PBEsol+D3 gives the (100) surface plane of As2 Ga2 In1 Sb1 (space group Imm2, #44) (4.2-Å-thick slab) (remark: doubtful: it includes the strain energy of another functional's geometry) an E_surf of 0.63 J m⁻².
DFT (r2SCAN) predicts that the (11-20) surface plane of Pd1 Te1 (space group R3m, #160) (5.5-Å-thick slab) has an E_surf of 0.47 J m⁻².
SevenNet-0 (machine-learned potential) predicts that the (100) surface plane of O2 Sr1 (space group Immm, #71) (10.5-Å-thick slab) has an E_surf of 0.71 J m⁻².
PET-OMat-S (machine-learned potential) predicts that the (010) surface plane of Cd1 Hg1 Mg1 S3 (space group Imm2, #44) (6.2-Å-thick slab) has an E_surf of 0.39 J m⁻².
DFT (r2SCAN) gives the (101) surface plane of Ag2 Au1 S2 (space group I4/mmm, #139) (10.8-Å-thick slab) an E_surf of 0.40 J m⁻².
HSE03 gives the (010) surface plane of As1 In3 S3 (space group Cm, #8) (8.1-Å-thick slab) (remark: doubtful: it includes the strain energy of another functional's geometry) an E_surf of 0.35 J m⁻².
r2SCAN+rVV10 gives the (100) surface of LaNiRuGe2 (space group I-4m2) (8.1 Å film) (remark: doubtful: the cells may differ in a second way, such as a distortion that only some of them made, so their differences needn't come from the stated change) an E_surf of 1.65 J m⁻².
optB88-vdW gives the (010) surface plane of Au1 Se3 Sr1 Y1 (space group P21/m, #11) (10.2-Å-thick slab) (remark: doubtful: it includes the strain energy of another functional's geometry) an E_surf of 0.80 J m⁻².
DFT-PBEsol gives the (10-10) surface plane of Ge1 Na1 Sb1 (space group P63mc, #186) (7.0-Å-thick slab) an E_surf of 0.59 J m⁻².
EAM (force field) gives the (010) surface plane of Mo2 Ta2 W1 (space group Fmm2, #42) (4.6-Å-thick slab) an E_surf of 2.20 J m⁻².
MS-PBEl gives the (11-20) surface of PtPd2Au (space group R-3m) (11.1 Å film) (remark: doubtful: it includes the strain energy of another functional's geometry) an E_surf of 1.63 J m⁻².
HSE12 predicts that the (110) surface plane of Au1 Ga1 Zn2 (space group P4/mmm, #123) (9.8-Å-thick slab) (remark: doubtful: it includes the strain energy of another functional's geometry) has an E_surf of 0.42 J m⁻².
HISS gives the (100) surface plane of Al1 La2 Si1 (space group P21/m, #11) (11.7-Å-thick slab) (remark: doubtful: it includes the strain energy of another functional's geometry) an E_surf of 1.19 J m⁻².
hybrid DFT (HSE06) gives the (100) surface plane of C2 Ge1 Si1 (space group Ama2, #40) (7.9-Å-thick slab) (remark: doubtful: it includes the strain energy of another functional's geometry) an E_surf of 0.12 J m⁻².
MEAM (force field) gives the (100) surface plane of Fe1 Ni4 (space group C2/m, #12) (10.7-Å-thick slab) an E_surf of 2.00 J m⁻².
DFT (r2SCAN) predicts that the (001) surface plane of Pt8 W1 (space group I4/mmm, #139) (5.8-Å-thick slab) has an E_surf of 2.34 J m⁻².
hybrid DFT (HSE06) gives the (100) surface plane of C1 O5 Sc5 (space group C2/m, #12) (14.2-Å-thick slab) (remark: doubtful: it includes the strain energy of another functional's geometry) an E_surf of 2.54 J m⁻².
hybrid DFT (HSE06) gives the (0001) surface plane of Co9 Nb1 Ta2 (space group R-3m, #166) (18.5-Å-thick slab) (remark: doubtful: it includes the strain energy of another functional's geometry) an E_surf of -0.48 J m⁻².
DFT (r2SCAN) predicts that the (101) surface of Zn2SiO4 (space group I-42m) (12.1 Å film) has an E_surf of 0.79 J m⁻².
DFT (r2SCAN) predicts that the (100) surface plane of As1 K1 Li2 (space group Pmmn, #59) (8.9-Å-thick slab) has an E_surf of 0.60 J m⁻².
DFT-PBEsol gives the (110) surface of CsFe2Se3 (space group Cmcm) (14.8 Å film) an E_surf of 0.13 J m⁻².
PET-MAD-S 1.6 (machine-learned potential) gives the (11-20) surface plane of C1 Pb1 Zr2 (space group P63/mmc, #194) (8.4-Å-thick slab) an E_surf of 1.92 J m⁻².
r2SCAN+rVV10 predicts that the (010) surface plane of Cu2 S1 Se3 Si1 Zn1 (space group Cm, #8) (11.5-Å-thick slab) has an E_surf of 0.72 J m⁻².
r2SCAN+D3(BJ) gives the (010) surface plane of Al3 As2 In1 P2 (space group Cm, #8) (4.0-Å-thick slab) an E_surf of 0.81 J m⁻².